DFT results

When the etch step (*O)2Si(OH)2 + H2O(g) → (*O)Si(OH)3 + *OH (H2O breaking the Si-O back bond, with a neighbouring group of the surface as the proton's relay; once the site has reacted with 1 H2O) on α-cristobalite SiO$_2$(101) with 4.9 NH$_2$ per nm² (computational cell spanning 1.63 nm² in the surface plane) is calculated with r2SCAN+rVV10 (remark: the surface is metastable, as it has a lower form), the highest occupied level of the slab (before the step, relative to vacuum) is -6.30 eV, the lowest unoccupied level of the slab (before the step, relative to vacuum) is -0.76 eV and the change in the cell's outward dipole (with the products adsorbed, from the surface before the step) is -0.13 e Å.